First-principles data

Formula; Symmetry; Functional; ΔE_mix vs. I-42d AgGaS2 and I-42d AgGaO2 [meV/atom]
AgGaSO; I212121; PBEsol; 13.05